Simulation summary

pre-reactive complex for the silylation reaction MoCl4 + Si2Cl6 → Mo(SiCl3)Cl3 + SiCl4 in the gas phase, triplet spin state by ωB97X-D3(BJ) → Mo-Cl distance (bond that the reaction breaks) 2.24 Å, Mo-Cl Mayer bond order (bond that the reaction breaks) 1.08, Si-Si distance (bond that the reaction breaks) 2.32 Å, Si-Si Mayer bond order (bond that the reaction breaks) 0.90, Mo-Si distance (bond that the reaction forms) 4.14 Å, Mo-Si Mayer bond order (bond that the reaction forms) 0.00
pre-reactive complex for the protonolysis reaction MoOCl3 + N2H4 → MoO(NH2NH)Cl2 + HCl in the gas phase, total electron spin 1/2 by ωB97X-D3(BJ) → Mo-Cl distance (bond that the reaction breaks) 2.32 Å, Mo-Cl Mayer bond order (bond that the reaction breaks) 0.93, H-N distance (bond that the reaction breaks) 1.02 Å, H-N Mayer bond order (bond that the reaction breaks) 0.98, Mo-N distance (bond that the reaction forms) 2.22 Å, Mo-N Mayer bond order (bond that the reaction forms) 0.56
exit-channel complex of the gas-phase ligand exchange MoCl5 + Al(N(CH3)2)3 → Mo(N(CH3)2)Cl4 + Al(N(CH3)2)2Cl, total electron spin 1/2 by ωB97X-D3(BJ) → Mo-Cl distance (bond that the reaction breaks) 4.53 Å, Mo-Cl Mayer bond order (bond that the reaction breaks) 0.00, Al-N distance (bond that the reaction breaks) 1.93 Å, Al-N Mayer bond order (bond that the reaction breaks) 0.61, Mo-N distance (bond that the reaction forms) 2.19 Å, Mo-N Mayer bond order (bond that the reaction forms) 0.62
insertion channel of the gas-phase GeH2 + MoCl5 reaction leading to Mo(GeH2Cl)Cl4 by ωB97X-D3(BJ) (remark: the bond is only partly broken in the product) → Mo-Cl distance (broken bond, in the product) 2.72 Å, Mo-Cl Mayer bond order (broken bond, in the product) 0.40, Mo-Ge distance (new bond in the product) 2.53 Å, Mo-Ge Mayer bond order (new bond in the product) 0.83, Ge-Cl distance (new bond in the product) 2.18 Å, Ge-Cl Mayer bond order (new bond in the product) 0.83